Q: What does DFT (PBEsol) give for K2LiScCl6 in I4/m, tetragonal (remark: doubtful)?
A: The hole effective mass mh* harmonically averaged over directions is 1.837 m_0.

Q: What does optB88-vdW give for a (010)-oriented surface of LiC2HO2 in P-1, triclinic (14.1-Å-thick slab)?
A: The VBM depth below vacuum is 6.6 eV.

Task: estimate the MS0 result for UOs2 in P63/mmc, hexagonal.
Answer: N(E) within ~0.4 eV of EF 1.611 states/eV per atom

Task: estimate the PET-OMat-S (machine-learned potential) result for Sc2Fe3Al in P63/mmc, hexagonal.
Answer: bulk modulus B0 92 GPa

Task: estimate the MACE-MPA-0 (machine-learned potential) result for a C atom occupying a Se lattice site (C_Se) in β-InSe (1 out of 16) (remark: doubtful: it includes the strain energy of another functional's geometry).
Answer: substitution energy E_sub 4.5 eV

Q: What does hybrid DFT (HSE06) give for a (100)-oriented surface of Li3NbO4 in I4/mmm, tetragonal (8.2-Å-thick slab)?
A: The calculated lowest direct bandgap is 4.608 eV.

Q: What does HSE12s give for a neutral In monovacancy (V_In) in In2Se in P63/mmc, hexagonal (24-atom supercell)?
A: The N(E) within ~0.4 eV of EF is 0.188 states/eV per atom.

Q: What does DFT (PBEsol) give for a (001)-oriented surface of ScAu3 in Pmmn, orthorhombic (10.0-Å-thick slab)?
A: The work function φ is 4.6 eV.

Q: What does DFT (r2SCAN) give for a Bi atom occupying a Te lattice site (Bi_Te) (site 3 of 7) in CdHg4Zn2Te7 in Imm2, orthorhombic (1 out of 14)?
A: The substitution energy E_sub is 1.6 eV.

Task: estimate the TM result for a neutral Ba monovacancy (V_Ba) (next to 6 Au, 1 Ba and 6 Ge) in Ba4Au5Ge3 in Cm, monoclinic (36-atom supercell).
Answer: N(E) within ~0.4 eV of EF 0.427 states/eV per atom

Q: What does DFT (r2SCAN) give for Ca2PtRhSi2 in P21/m, monoclinic?
A: The mean atomic volume is 20 Å³ per atom.

Task: estimate the SevenNet-0 (machine-learned potential) result for BaMgO2 in P3121, trigonal.
Answer: mean atomic volume 18 Å³ per atom